crystal & case & functional & remark & result \\
\hline
bare α-Al2O3(0001) & etch step CF4(g) → CF2 (on 1 O) + 2 F (each on 1 Al) (CF4 breaking its C-F bond), 1.37 nm² cell & HSE06-D3(BJ)//r2SCAN+rVV10 & not checked against measurements & reactant adsorption energy before reaction (negative means binding) -0.34 eV; energy change from the separated reactants to the product -2.23 eV \\
chlorine-passivated Si(100)-2×1 surface with one chlorine atom on each dimer atom & etch step (*Si)2(*SiCl)SiCl + CF2(g) → (*Si)2SiCl-CF2-*SiCl (CF2 inserting into the Si-Si dimer bond), simulation cell of 1.18 nm² & HSE06-D3(BJ)//r2SCAN+rVV10 & not checked against measurements & E_ads of the reactant (negative if bound) -0.10 eV; E_rxn (product minus isolated reactants) -2.11 eV \\
am-SiO₂ with 4.1 F per nm² of surface & ligand transfer F* + AlCl(CH3)2 → CH3* + AlFCl(CH3), which hands CH3 to a top Si atom (originally bonded to 3 O and 1 F), surface area of 1.45 nm² per cell & r2SCAN+rVV10 & not checked against measurements; one patch of a glass that a learned potential made & reactant adsorption energy before reaction (negative means binding) -0.80 eV; ΔE_r from isolated reactants to desorbed products -0.54 eV; reaction energy to the adsorbed products, referenced to the separated reactants, excluding desorption -1.34 eV; desorption energy of the volatile product 0.80 eV \\
AlN(10-10), with one NH2 on each top Al and one H on each top N & reaction N-AlMeCl* + H → N-AlCl(CH2)* + H2 (hydrogen abstraction by a radical; following N-H* + AlMe2Cl → N-AlMeCl* + CH4; the grafted Al is bonded to one N and one NH2 of the surface), 0.93 nm² cell & rev-vdW-DF2//r2SCAN+rVV10 & not checked against measurements; no other adsorption site was searched & E_ads before reaction (negative = bound) -0.21 eV \\
fluorinated (-111) surface of monoclinic HfO₂ with 18.3 F atoms per nm² & ligand transfer F* + SOCl2 → Cl* + SOFCl, which hands Cl to a top Hf atom (originally bonded to 5 F and 3 O), surface area of 1.31 nm² per cell & ωB97M-V//r2SCAN+rVV10 & not checked against measurements; the starting site has a lower form; the surface is metastable, as it has a lower form & reactant adsorption energy before reaction (negative means binding) -0.84 eV \\
clean Si(001) 2×1 & reaction Si2H6(g) → Si2H5* + H* (dissociative adsorption; Si2H5 goes to the P atom and H to the Si atom) at the two atoms of one dimer (bare Si and bare P), A = 2.36 nm² per surface cell & HSE06-D3(BJ)//r2SCAN+rVV10 & not checked against measurements; its electronic state is in doubt & reactant adsorption energy (negative if bound) -0.74 eV; energy change on going from the separated reactants to the product -1.82 eV \\
otherwise hydrogen-terminated Si(001) 2x1 surface & reaction Ge2H6(g) → GeH3* + GeH3* (dissociative adsorption; GeH3 goes to the Si atom and GeH3 to the Sn atom) at the two atoms of one dimer (bare Si and bare Sn), A = 2.36 nm² per surface cell & rev-vdW-DF2//r2SCAN+rVV10 & not checked against measurements & reactant adsorption energy (negative if bound) -0.59 eV; energy change on going from the separated reactants to the product -1.92 eV \\
β-Si₃N₄ (0001) surface with NH₂ and NH densities of 6.0 and 6.0 nm⁻², respectively & reaction N-SiH(NMe2)2* + H → N-SiH(NMe2)* + HNMe2 (ligand's removal by a hydrogen atom; following N-H* + SiH(NMe2)3 → N-SiH(NMe2)2* + HNMe2; the grafted Si is bonded to one NH of the surface), A = 1.50 nm² per surface cell & RPBE//r2SCAN+rVV10 & not checked against measurements & reactant adsorption energy (negative if bound) 0.06 eV; reaction energy after desorption of the gaseous product, relative to the separated reactants -0.75 eV \\
Cl-terminated Si₀.₅Ge₀.₅(100)-(2×1) surface with one Cl per dimer atom & etch step (*Ge)(*Si)SiCl2 + HCl(g) → (*Ge)SiCl3 + *SiH (HCl breaking the Si-Si back bond; once the site has reacted with 1 Cl2), surface area of 1.22 nm² per cell & RPBE//r2SCAN+rVV10 & not checked against measurements; includes the strain of a crowded layer; one random arrangement of the alloy & reactant adsorption energy before reaction (negative means binding) 0.06 eV; energy change from the separated reactants to the product -0.23 eV \\
amorphous Si₂N₂O with 1.7 × 10¹⁴ NH₂/cm², 3.4 × 10¹⁴ OH/cm² and 3.4 × 10¹⁴ NH/cm² & etch step (*NH)(*O)SiF2 + H2O(g) → (*NH)SiF2(OH) + *OH (H2O breaking the Si-O back bond; once the site has reacted with 1 HF), at the Si that starts bonded to F at 1.58, F at 1.60, O at 1.62 and N at 1.68 Å, whose 1.62 Å bond breaks, 1.18 nm² cell & HSE06-D3(BJ)//r2SCAN+rVV10 & not checked against measurements; one patch of a glass that a learned potential made; one site of one small amorphous model; the surface is metastable, as it has a lower form & E_ads of the reactant (negative if bound) -0.48 eV; ΔE_rxn (separated reactants → product, best site found) -0.42 eV \\
H-passivated GaP(001) with a 2×2 reconstruction & reaction SiH4(g) + H* → SiH3* + H2(g) (exchange with a surface group; the molecule's H atom bonds to the surface group's H atom, and the rest of the molecule stays on the surface) at a surface P atom, a single H on every dimer, surface cell of 1.18 nm² & rev-vdW-DF2//r2SCAN+rVV10 & not checked against measurements & reactant adsorption energy (negative if bound) -0.24 eV; reaction energy after desorption of the gaseous product, relative to the separated reactants 0.29 eV; reaction energy to the adsorbed product state, referenced to the separated reactants, before desorption 0.25 eV; desorption energy of the gas-phase product 0.04 eV \\
clean Ge(111)-2×2 with adatoms & reaction Si2H6(g) → SiH3* + SiH3* (dissociative adsorption; SiH3 goes to the Ge adatom and SiH3 to the Ge rest atom) at an adatom and the nearest rest atom (bare Ge and bare Ge), 1.66 nm² cell & RPBE//r2SCAN+rVV10 & not checked against measurements & reactant adsorption energy (negative if bound) 0.21 eV; energy change on going from the separated reactants to the product -0.53 eV \\
amorphous Ta₂O₅ with 4.7 OH/nm² & reaction O-Hf(C5H5)(NMe2)2* + H2O → O-Hf(C5H5)(NMe2)(OH)* + HNMe2 (co-reactant's ligand exchange; following O-H* + HfCp(NMe2)3 → O-Hf(C5H5)(NMe2)2* + HNMe2; the grafted Hf is bonded to one O of the surface), A = 1.27 nm² per surface cell & r2SCAN+rVV10 & not checked against measurements; one patch of a glass that a learned potential made & reactant adsorption energy (negative if bound) -0.82 eV; overall reaction energy at the best site found, separated reactants to separated products -1.15 eV \\
clean (010)-oriented α-MoO₃ slab & ligand transfer O* + Htfac → O-H* + tfac* (tfac = trifluoroacetylacetonate), which hands tfac to a top Mo atom (originally bonded to 6 O), surface area of 1.29 nm² per cell & rev-vdW-DF2//r2SCAN+rVV10 & not checked against measurements; the slab may be too thin & reactant adsorption energy before reaction (negative means binding) -0.31 eV; energy change from the separated reactants to the product 0.37 eV \\
pristine W(110) surface & etch step HF(g) → F (on 1 W) + H (on 2 W) (HF breaking its H-F bond), surface area of 1.13 nm² per cell & r2SCAN+rVV10 & not checked against measurements & reactant adsorption energy before reaction (negative means binding) -0.41 eV; energy change from the separated reactants to the product -2.03 eV \\
Si(001)-(2×1)-Cl surface, one C atom located just below the surface reaction site & reaction H(g) + Cl* → HCl(g) (abstraction by a radical) at a surface Si atom, A = 2.36 nm² per surface cell & HSE06-D3(BJ)//r2SCAN+rVV10 with a CCSD(T) cluster correction & not checked against measurements & reactant adsorption energy (negative if bound) -0.02 eV; reaction energy after desorption of the gaseous product, relative to the separated reactants -0.31 eV; reaction energy to the adsorbed product state, referenced to the separated reactants, before desorption -0.53 eV; desorption energy of the gas-phase product 0.21 eV \\